First-principles data

CuPbGeAs3 [P1, triclinic] was studied in MACE-MPA-0 (machine-learned potential), where its transverse speed of sound in a polycrystal equals 1.524 km/s and its elastic Debye temperature equals 174.3 K.
ordered PtGe0.5Si0.5 [Pmn2_1, orthorhombic] was studied in GGA-PBEsol, where its transverse speed of sound in a polycrystal equals 2.255 km/s and its elastic Debye temperature equals 301.9 K.